Calculated properties

formula, space group, system, theory, remark, result
Fr2CdTe2, "Ibam, orthorhombic", "In on the Cd site (In(Cd)), on 1 of 6 sublattice sites", DFT-HSE06, -, calculated widest gap near the Fermi level 1.526 eV; calculated gap between filled and empty levels 0.468 eV; net spin moment of the cell 1 μB; largest spin moment on one atom 0.211 μB
TiN3Cl3, P-1, "neutral Cl vacancy (site 2 of 3), 28-atom cell", HSE06+D3(BJ), doubtful, calculated widest gap near the Fermi level 1.781 eV
ordered Ge0.25Si0.75, "P3m1, trigonal", "Sn on the Si site (Sn(Si)) (site 3 of 6), on 1 of 24 sublattice sites", AM05, -, calculated widest gap near the Fermi level 0.218 eV; calculated gap between filled and empty levels 0.218 eV
Bi2InSe4I, C2/m, -, DFT-HSE06, -, calculated widest gap near the Fermi level 1.755 eV; calculated gap between filled and empty levels 1.755 eV
1:2 ordered perovskite Ba3CaTa2O9, -, "W on the Ta site (W(Ta)), on 1 of 6 sublattice sites", r²SCAN+rVV10, -, calculated widest gap near the Fermi level 2.975 eV; calculated gap between filled and empty levels 0.399 eV
Au3VSe4, "P-43m, cubic", -, DFT-HSE06, -, calculated widest gap near the Fermi level 1.252 eV; calculated gap between filled and empty levels 1.252 eV
Zn3Mo2O9, "P21/m, monoclinic", "H on the O site (H(O)) (site 7 of 7), on 1 of 18 sublattice sites", DFT-HSE06, -, calculated widest gap near the Fermi level 2.495 eV; calculated gap between filled and empty levels 2.495 eV; net spin moment of the cell 1 μB
Mg2CdS2Se, "Cmc21, orthorhombic", "Be on the Mg site (Be(Mg)), on 1 of 12 sublattice sites", r²SCANh, -, calculated widest gap near the Fermi level 3.502 eV; calculated gap between filled and empty levels 3.502 eV
ordered LuTa0.5Nb0.5O4, "P2, monoclinic", -, DFT-HSE06, -, calculated widest gap near the Fermi level 5.315 eV; calculated gap between filled and empty levels 5.315 eV
TiMnIrGe, "F-43m, cubic", -, DFT-HSE06, -, calculated widest gap near the Fermi level 1.255 eV; calculated gap between filled and empty levels 1.255 eV
ordered AlP0.25As0.75, "R3m, rhombohedral", -, HSE06@PBE, -, calculated widest gap near the Fermi level 2.055 eV; calculated gap between filled and empty levels 2.055 eV
RbInAs, "C2/m, monoclinic", -, r²SCAN+SOC, -, calculated widest gap near the Fermi level 0.613 eV; calculated gap between filled and empty levels 0.613 eV